GaN(11-20) surface without adsorbates, neutral Sc atom on Ga's site, 1.14 nm² cell | rev-vdW-DF2//r2SCAN+rVV10 (remark: r2SCAN+rVV10 missed its lab check) | E_seg from atomic layer 5 to the outermost atomic layer (negative if favourable) -0.65 eV | segregation energy E(atomic layer 2) − E(atomic layer 5) -0.10 eV | segregation energy, E(atomic layer 3) − E(atomic layer 5) -0.03 eV | energy change on moving the substituent from the fifth atomic layer to the fourth (negative if favourable) 0.03 eV